Simulation summary

the gas-phase oxidative addition IrCp + HCl → IrHCpCl was studied in ωB97X-D3(BJ), where its q_Hirshfeld(Ir) in the product equals 0.14 e.